Calculated properties

DFT-LDA gives SeSnTe (P-3m1, trigonal) (biaxially strained by +3% in the (0001) plane, cell otherwise fixed) (remark: doubtful: it relaxed to a cell whose proportions differ from the given one's by over 8%) a lowest optical phonon at the zone centre (negative if imaginary) of 13.73 cm⁻¹. DFT (PBEsol) predicts that ordered NbAs0.5P0.5 (Pc, monoclinic) has a lowest optical phonon at the zone centre (negative if imaginary) of 139.0 cm⁻¹. HISS predicts that La2NiZn (Amm2, orthorhombic) has a lowest optical phonon at the zone centre (negative if imaginary) of 54.50 cm⁻¹. PET-OMat-S (machine-learned potential) predicts that Ba2IrNiO6 (Fm-3m) (+3% biaxial strain in the (001) plane) has a lowest optical phonon at the zone centre (negative if imaginary) of 54.20 cm⁻¹. r2SCAN meta-GGA gives AlCNb2 (R-3m, rhombohedral) (biaxially strained by -1.5% in the (0001) plane) a lowest optical phonon at the zone centre (negative if imaginary) of 157.7 cm⁻¹. DFT (PBEsol) gives In2AlP2As (I-4m2) (at 2 GPa) a lowest optical phonon at the zone centre (negative if imaginary) of 49.76 cm⁻¹, a mean lattice thermal conductivity at 300 K of 17.50 W/(m K), a lattice thermal conductivity across the c axis at 300 K of 20.16 W/(m K) and a mean lattice thermal conductivity at 300 K with a single isotope of each element of 17.52 W/(m K). MACE-MPA-0 (machine-learned potential) gives CeRbS2 (R-3m, rhombohedral) (-1.2% [1-100] uniaxial strain) a lowest optical phonon at the zone centre (negative if imaginary) of 65.46 cm⁻¹. PET-OMat-S (machine-learned potential) predicts that Al4GePt (P4/mmm, tetragonal) has a lowest optical phonon at the zone centre (negative if imaginary) of 92.84 cm⁻¹.